Task: estimate the r²SCAN+D3(BJ)-ATM result for vanadium diselenide (VSe2) [R-3m, #166].
Answer: magnetic moment 0.36 μB per atom